First-principles data

Crystal  Case  Functional  Remark  Result
Sn(NMe2)4 adsorbed on Si(110), with one H on each top Si atom  adsorbed without dissociation, 0.80/nm²  HSE06-D3//r2SCAN+rVV10  not checked against measurements  adsorption energy (negative if bound) -0.69 eV
oxygen adatom on amorphous SiO2 with a surface OH density of 4.1 per nm²  surface coverage 0.69 /nm²  ωB97M-V//r2SCAN+rVV10  the same calculation in r2SCAN+rVV10 missed its lab check; distant slab atoms move, so it may depend on the cell's size; one small patch, and a learned potential made the glass; the surface is metastable, as it has a lower form; a bond of the surface opens  adsorption energy (negative if bound) -1.74 eV; adsorption energy per half O2 molecule consumed, free O2 as reference 0.94 eV